[PBE] Ga3AlAs4 in Cm, (010) surface, 4.1 Å film: average nearest-neighbour interatomic distance = 2.433 Å, height difference between the highest and lowest nuclei in the film = 2.557 Å, shortest interatomic contact = 2.424 Å
[PET-OMat-S (machine-learned potential)] WMoS₃Se in P3m1, point defect Sb(Mo), 1 of 4 replaced (remark: doubtful: it includes the strain energy of another functional's geometry): energy of substitution = 5.2 eV
[r²SCAN] hcp Lu(0001) slab, slab thickness = 10.9 Å (remark: doubtful: it includes the strain energy of another functional's geometry): surface energy = 1.3 J m-2
[PBE] SrBaNb₂O₆ in Fm-3m, neutral point defect Srᵢ, 30-atom supercell, elemental reference states: ΔEf = 6.2 eV